Computed values

[rev-vdW-DF2] Al(N(CH3)2)(acac) adsorbed on Al/Co-terminated CoAl(110), acac: acetylacetonate (remark: this method missed its lab check): formation energy w.r.t. Al(s) + CH4(g) + H2O(g) + NH3(g) + H2(g) = 2.84 eV
[LDA on r2SCAN+rVV10 geometries] a free-standing (010) film of 6 cation layers cut from monoclinic (P21/c) Hf0.5Zr0.5O2, Hf and Zr in alternate planes, with 1 H2O taken up on each face per 27 Å² cell (remark: not checked against measurements; sensitive to the arrangement of H): size of the vacuum-level shift from one face to the other = 0.22 eV
[CCSD(T)//PBE0-D3(BJ)] gas-phase reaction [GaH2(OEt)]2 → 2 GaH2(OEt) (remark: not checked against measurements): enthalpy of dissociation at 298 K = 198.0 kJ mol⁻¹
[binary-encounter-Bethe (BEB) theory on Hartree-Fock orbitals with an ωB97M-V threshold] gaseous AlF3(NHMe2), name: (dimethylamine)trifluoroaluminium (remark: not checked against measurements): σ_ion (total, electron impact, 15 eV) = 0.190 Å², σ_ion (total, electron impact, 20 eV) = 1.81 Å², σ_ion (total, electron impact, 30 eV) = 5.69 Å², σ_ion (total, electron impact, 50 eV) = 9.75 Å², σ_ion (total, electron impact, 70 eV) = 11.2 Å², σ_ion (total, electron impact, 100 eV) = 11.7 Å²
[BEEF-vdW on rescaled rev-vdW-DF2 geometries] one iridium atom incorporated on the aluminum sublattice of NiAl at 4.2 Å below the Al/Ni-terminated (110) face (remark: the same calculation in rev-vdW-DF2 missed its lab check on pure metals): formation energy of substitutional Ir on the Al site (referenced to the elemental solids) = 1.36 eV
[r2SCAN with semicore states] amorphous InGaZnO4 of low density (5.53 g/cm³), O atom (bonded to 3 In and 1 Ga at 1.78 to 2.43 Å), defect-free, quenched sample 3 (remark: such values missed their lab check; a learned potential made the glass): electric quadrupole coupling constant C_Q of the O-17 nucleus = -3.46 MHz
[harmonic transition-state theory on r2SCAN+rVV10//rev-vdW-DF2] the reaction CH2C(O)O* → CH2* + CO2* on Co(0001) (remark: the same calculation in rev-vdW-DF2 missed its lab check on barriers): log10(k_f/s⁻¹) at 200 °C = 4.1, log10(k_f/s⁻¹) at 300 °C = 5.7, log10(k_f/s⁻¹) at 400 °C = 6.8, log10 of the site-normalized backward rate constant in s⁻¹ at unit coverages, 300 °C = 9.1
[rev-vdW-DF2] SiHOC(CH3)(CHC(CH3)(O))* → acac* + SiH* on Rh(111), acac: acetylacetonate (remark: this method missed its lab check; the saddle has no imaginary mode on a rigid slab): energy barrier for the surface reaction from the adsorbed initial state = 0.73 eV
[PBE0-D3(BJ)] the gas-phase reaction Si(OEt)4 + NH3 → Si(NH2)(OEt)3 + EtOH (remark: not checked against measurements; the barrier from the reactants' complex may be much higher): H_TS − ΣH(separated reactants) at 298 K, one step = 107.8 kJ mol⁻¹, activation entropy at 298 K and 1 bar for a single step, relative to separated reactants = -160 J/(mol K)
[RPBE//rev-vdW-DF2] cubic ruthenium monosilicide (RuSi) in Pm-3m, (111) surface, outer planes as cut: Si/Ru/Si/Ru at depths of 0.0/0.8/1.7/2.5 Å (remark: not checked against measurements): work function Φ = 4.86 eV
[HSE06 at r2SCAN's lattice] monoclinic zirconium(IV) oxide in P21/c, substitutional Si on the Zr site paired with substitutional Nb on the Zr site, charge -1, C1 symmetry: average Si–O bond length over 4 bonds to the defect Si = 1.668 angstrom
[HSE06 ΔSCF on r2SCAN+rVV10 geometries] SiO2(101) (α-cristobalite, single SiOH: 4.9 nm⁻²), O atom (in C5MoO5; bonded to C) of the adsorbed product of the step Mo(CO)6 → Mo(CO)5* + CO, coverage 0.61 per nm² (remark: not checked against measurements; the product may have lower forms): core-level O 1s binding-energy shift (relative to O bonded to C in gaseous hexacarbonylmolybdenum) = -1.82 eV